DFT results

Q: What does MACE-MPA-0 (machine-learned potential) give for orthorhombic NbSi4C2Ge3 in Imm2, orthorhombic?
A: The Hill shear modulus is 29.27 GPa, the E_Hill is 79.23 GPa, the Poisson's ratio (Voigt–Reuss–Hill average) is 0.354, the speed of sound (longitudinal, polycrystalline) is 5.345 km/s, the speed of sound (shear waves, polycrystal) is 2.544 km/s and the Debye temperature ΘD from the average sound velocity is 335.2 K.

Task: estimate the r²SCAN-L result for cubic ZrAuCu4 in F-43m, cubic (remark: doubtful: it includes the strain energy of another functional's geometry).
Answer: formation energy -0.25 eV/atom

Q: What does r²SCAN give for rhombohedral BaSrBiVO6 in R3, rhombohedral?
A: The atomic volume is 14.9 Å^3/atom.

Q: What does GFN1-xTB (tight binding) give for monoclinic InAl2As2P in Cm, monoclinic?
A: The atomic volume is 23.0 Å^3/atom.